Calculated properties

Task: estimate the PET-MAD-S 1.6 (machine-learned potential) result for rhombohedral YAsO3 in R3m.
Answer: C44 19.65 GPa, Hill-averaged Poisson ratio 0.366, longitudinal sound speed in the polycrystalline material 5.085 km/s, transverse acoustic velocity v_T in polycrystalline form 2.337 km/s and Θ_D (elastic) 302.4 K

Task: estimate the LDA result for hexagonal CsBrF2 in P63/mmc.
Answer: C44 -1.44 GPa

Task: estimate the MACE-MPA-0 (machine-learned potential) result for trigonal CsLiZnO2 in P3m1.
Answer: C44 24.61 GPa, Hill-averaged Poisson ratio 0.266, longitudinal sound speed in the polycrystalline material 4.456 km/s, transverse acoustic velocity v_T in polycrystalline form 2.516 km/s and Θ_D (elastic) 335.2 K

Q: What does PBEsol give for cubic TaAlW2 in Fm-3m?
A: The C44 is 129.4 GPa and the Hill-averaged Poisson ratio is 0.389.

Q: What does PET-OMat-S (machine-learned potential) give for tetragonal TaPd2Cu in I4/mmm?
A: The C44 is 104.4 GPa and the Hill-averaged Poisson ratio is 0.341.

Task: estimate the PET-OMAD-S (machine-learned potential) result for Sn2GeSi in R3m.
Answer: C44 20.51 GPa, Hill-averaged Poisson ratio 0.308, empirically estimated Vickers hardness 3.504 GPa, longitudinal sound speed in the polycrystalline material 4.063 km/s, transverse acoustic velocity v_T in polycrystalline form 2.141 km/s and Θ_D (elastic) 235.5 K

Q: What does PET-OMat-S (machine-learned potential) give for tetragonal Li2CdI4 in I-42m?
A: The C44 is 6.86 GPa, the Hill-averaged Poisson ratio is 0.274, the longitudinal sound speed in the polycrystalline material is 1.918 km/s, the transverse acoustic velocity v_T in polycrystalline form is 1.069 km/s and the Θ_D (elastic) is 104.5 K.

Q: What does PET-OMat-S (machine-learned potential) give for tetragonal MoNi3Zn2 in P4/mmm?
A: The C44 is 113.3 GPa, the Hill-averaged Poisson ratio is 0.310, the longitudinal sound speed in the polycrystalline material is 5.471 km/s, the transverse acoustic velocity v_T in polycrystalline form is 2.868 km/s and the Θ_D (elastic) is 412.7 K.

Task: estimate the PBEsol result for tetragonal KNaMgTe2 in I-4m2.
Answer: C44 -0.57 GPa

Task: estimate the PBEsol result for rhombohedral Hg4SSe2Te in R3m.
Answer: C44 11.99 GPa, Hill-averaged Poisson ratio 0.372, longitudinal sound speed in the polycrystalline material 2.931 km/s, transverse acoustic velocity v_T in polycrystalline form 1.324 km/s and Θ_D (elastic) 144.2 K

Task: estimate the PET-OMat-S (machine-learned potential) result for CaMgAl in P-62m.
Answer: C44 37.25 GPa, Hill-averaged Poisson ratio 0.314, longitudinal sound speed in the polycrystalline material 5.345 km/s, transverse acoustic velocity v_T in polycrystalline form 2.785 km/s and Θ_D (elastic) 314.1 K

Task: estimate the SevenNet-l3i5 (machine-learned potential) result for rhombohedral YLuAl2O6 in R-3.
Answer: C44 56.74 GPa, Hill-averaged Poisson ratio 0.285, longitudinal sound speed in the polycrystalline material 6.625 km/s, transverse acoustic velocity v_T in polycrystalline form 3.635 km/s and Θ_D (elastic) 517.7 K

Task: estimate the SevenNet-l3i5+D3(BJ) (machine-learned potential) result for trigonal SeAs2O6F2 in P-3.
Answer: C44 15.76 GPa, Γ-point frequency of the computational cell's topmost phonon branch 796.7 cm-1 and Hill-averaged Poisson ratio 0.218

Task: estimate the PBEsol result for tetragonal Ga3Al2N2As3 in I-4m2.
Answer: C44 63.88 GPa, Hill-averaged Poisson ratio 0.287, empirically estimated Vickers hardness 7.430 GPa, longitudinal sound speed in the polycrystalline material 5.744 km/s, transverse acoustic velocity v_T in polycrystalline form 3.140 km/s and Θ_D (elastic) 404.1 K

Q: What does Stillinger-Weber (force field) give for Cd5ZnSe2Te4 in P3m1?
A: The C44 is 20.22 GPa, the Hill-averaged Poisson ratio is 0.294, the longitudinal sound speed in the polycrystalline material is 3.667 km/s, the transverse acoustic velocity v_T in polycrystalline form is 1.981 km/s and the Θ_D (elastic) is 209.9 K.

Q: What does MACE-MPA-0 (machine-learned potential) give for V2PdCu in P4/mmm?
A: The C44 is 103.3 GPa, the Hill-averaged Poisson ratio is 0.311, the longitudinal sound speed in the polycrystalline material is 5.608 km/s, the transverse acoustic velocity v_T in polycrystalline form is 2.938 km/s and the Θ_D (elastic) is 410.6 K.

Q: What does MACE-MPA-0 (machine-learned potential) give for Sr2Cu2MgO2S2 in I4/mmm?
A: The C44 is 39.55 GPa, the Hill-averaged Poisson ratio is 0.246, the longitudinal sound speed in the polycrystalline material is 5.365 km/s, the transverse acoustic velocity v_T in polycrystalline form is 3.115 km/s and the Θ_D (elastic) is 406.7 K.

Task: estimate the PET-MAD-S 1.6 (machine-learned potential) result for ZnSc2ZrN4 in I-4.
Answer: C44 71.22 GPa, Hill-averaged Poisson ratio 0.350, longitudinal sound speed in the polycrystalline material 6.744 km/s, transverse acoustic velocity v_T in polycrystalline form 3.243 km/s and Θ_D (elastic) 449.8 K

Q: What does PET-MAD-S 1.6 (machine-learned potential) give for Ag2SnCl6 in R-3?
A: The C44 is 4.73 GPa and the Hill-averaged Poisson ratio is 0.266.

Q: What does PBEsol give for hexagonal NaBaAs in P63/mmc?
A: The C44 is 17.73 GPa and the Hill-averaged Poisson ratio is 0.396.

Task: estimate the PET-MAD-S 1.6 (machine-learned potential) result for trigonal LiSnGaF6 in P312.
Answer: C44 34.39 GPa, Hill-averaged Poisson ratio 0.327, longitudinal sound speed in the polycrystalline material 4.696 km/s, transverse acoustic velocity v_T in polycrystalline form 2.383 km/s and Θ_D (elastic) 336.5 K

Q: What does MACE-MPA-0 (machine-learned potential) give for tetragonal WPtAu in P4/nmm?
A: The C44 is 41.31 GPa, the Hill-averaged Poisson ratio is 0.377, the longitudinal sound speed in the polycrystalline material is 3.749 km/s, the transverse acoustic velocity v_T in polycrystalline form is 1.668 km/s and the Θ_D (elastic) is 219.9 K.

Q: What does PBEsol give for Hg3S2Te in I-4m2?
A: The C44 is 16.48 GPa, the Hill-averaged Poisson ratio is 0.383, the longitudinal sound speed in the polycrystalline material is 3.015 km/s, the transverse acoustic velocity v_T in polycrystalline form is 1.312 km/s and the Θ_D (elastic) is 144.7 K.

Task: estimate the MACE-MPA-0 (machine-learned potential) result for tetragonal YRu2AsSi in I4mm.
Answer: C44 52.68 GPa, Hill-averaged Poisson ratio 0.280, longitudinal sound speed in the polycrystalline material 5.425 km/s, transverse acoustic velocity v_T in polycrystalline form 2.999 km/s and Θ_D (elastic) 384.5 K